Calculated properties

formula; method; remark; result; expt.
tetragonal InGaP2(112) [zincblende (110)]/cubic InSb(110) stack; r2SCAN+rVV10 with HSE06 band edges; -; "ΔE_v (InGaP2 relative to InSb) -0.69 eV; ΔE_c (InGaP2 relative to InSb) 1.00 eV"; -
monoclinic HfSe3(001)/rhombohedral GeSb2Te4(0001) stack; r2SCAN+rVV10 with HSE06 band edges; -; ΔE_v (HfSe3 relative to GeSb2Te4) -0.69 eV; -
cubic MgAl2O4(110)/orthorhombic RbO(001) stack; r2SCAN+rVV10 with HSE06 band edges; -; "ΔE_v (MgAl2O4 relative to RbO) -3.92 eV; ΔE_c (MgAl2O4 relative to RbO) -0.15 eV"; -
hexagonal WSe2(0001)/rhombohedral SrCN2(01-12) stack; r2SCAN+rVV10 with HSE06 band edges; -; "ΔE_v (WSe2 relative to SrCN2) 0.26 eV; ΔE_c (WSe2 relative to SrCN2) -2.73 eV"; -
cubic SrF2(111)/tetragonal Sr3SiO5(101) stack; r2SCAN+rVV10 with HSE06 band edges; -; "ΔE_v (SrF2 relative to Sr3SiO5) -4.60 eV; ΔE_c (SrF2 relative to Sr3SiO5) -1.14 eV"; -
cubic SrTiO3(100)/cubic GaAs(100) stack, lattice match 2; r2SCAN+rVV10; this method missed its lab check; "ΔE_v (SrTiO3 relative to GaAs) -2.08 eV; ΔE_c (SrTiO3 relative to GaAs) -0.75 eV"; "the interface of GaAs with SrTiO3: conduction band offset = 0.6 eV (in size, film, MBE oxide, XPS); the interface of SrTiO3 with GaAs: valence band offset = 2.5 eV (in size, (001) face, SrTiO3 on GaAs(001), photoemission)"
palmierite-type Ba3V2O8(0001)/hexagonal BaNiO3(10-10) stack; r2SCAN+rVV10 with HSE06 band edges; -; "ΔE_v (Ba3V2O8 relative to BaNiO3) -0.20 eV; ΔE_c (Ba3V2O8 relative to BaNiO3) 1.95 eV"; -
trigonal ZrSe2(0001)/tetragonal MgF2(110) stack; r2SCAN+rVV10 with HSE06 band edges; -; "ΔE_v (ZrSe2 relative to MgF2) 5.53 eV; ΔE_c (ZrSe2 relative to MgF2) -3.25 eV"; -